Simulation summary

Within LDA, TaWCN (Pmm2) (remark: doubtful: it includes the strain energy of another functional's geometry) is found to have a ΔE<sub>f</sub> of -1.00 eV atom⁻¹.

Within rVV10, GeSb2Se2Te2 (R3m) is found to have a ΔE<sub>f</sub> of -0.18 eV atom⁻¹.

In<sub>2</sub>GaAl<sub>2</sub>P<sub>5</sub> (#160) was studied in r²SCAN+rVV10 (remark: doubtful: it includes the strain energy of another functional's geometry), where its ΔE<sub>f</sub> equals -0.50 eV atom⁻¹.

HfTiW<sub>2</sub>O<sub>8</sub> (#1) was studied in PBE (remark: doubtful: it includes the strain energy of another functional's geometry), where its ΔE<sub>f</sub> equals -2.37 eV atom⁻¹.

Within PBEsol, Cu<sub>5</sub>Zn<sub>2</sub> (#166) (remark: doubtful: it includes the strain energy of another functional's geometry) is found to have a ΔE<sub>f</sub> of -0.02 eV atom⁻¹.

Within LDA, TiSn<sub>3</sub>S<sub>4</sub>TeSe<sub>3</sub> (#160) is found to have a ΔE<sub>f</sub> of -0.55 eV atom⁻¹.

Within WC, Sr<sub>2</sub>Pb<sub>2</sub>ZrSnTi<sub>2</sub>O<sub>12</sub> (#107) (remark: doubtful: it includes the strain energy of another functional's geometry) is found to have a ΔE<sub>f</sub> of -2.61 eV atom⁻¹.

Within r²SCAN+D3(BJ), Sn2Si4C3Ge3 (Cm) (remark: doubtful: it includes the strain energy of another functional's geometry) is found to have a ΔE<sub>f</sub> of 0.36 eV atom⁻¹.

A 2D slab of As<sub>4</sub>P<sub>3</sub>I<sub>3</sub> (#8) (1 layer thick) was studied in PBE+D3(BJ), where its ΔE<sub>f</sub> equals 0.01 eV atom⁻¹.

Within LAK, V12FeCoNi2 (Fm-3) (remark: doubtful: it includes the strain energy of another functional's geometry) is found to have a ΔE<sub>f</sub> of -0.02 eV atom⁻¹.

Within LAK, BaS<sub>2</sub> (#65) (remark: doubtful: it includes the strain energy of another functional's geometry) is found to have a ΔE<sub>f</sub> of -1.64 eV atom⁻¹.

In experiments on PbMoO4 (I41/a), the formation enthalpy is -1051.9 kJ/mol, or -1.817 eV/atom (wulfenite, 298.15 K). Within LDA, wulfenite (PbMoO4) (I41/a) (remark: doubtful: it includes the strain energy of another functional's geometry) is found to have a ΔE<sub>f</sub> of -2.11 eV atom⁻¹.

Within PBE, EuCd<sub>2</sub>As<sub>2</sub> (#164) is found to have a ΔE<sub>f</sub> of -0.63 eV atom⁻¹.

Within PET-OMat-S (machine-learned potential), a 2D slab of WSSe (#164) (1 layer thick) (remark: doubtful: it includes the strain energy of another functional's geometry) is found to have a ΔE<sub>f</sub> of -0.68 eV atom⁻¹.

TaVO<sub>5</sub> (#31) was studied in RPBE, where its ΔE<sub>f</sub> equals -2.54 eV atom⁻¹.

Within PBEsol, ilmenite-type MgSnO3 (R-3) is found to have a ΔE<sub>f</sub> of -2.20 eV atom⁻¹.